Computed values

Q: What does LDA give for a (100) slab of D022 TaNi3 (5.4-Å-thick slab) (remark: doubtful: it includes the strain energy of another functional's geometry)?
A: The surface energy γ is 3.22 J/m².

Task: estimate the PBEsol result for a (110) slab of tetragonal Ta4Al5 [I4/mmm, #139] (12.5-Å-thick slab).
Answer: surface energy γ 2.60 J/m²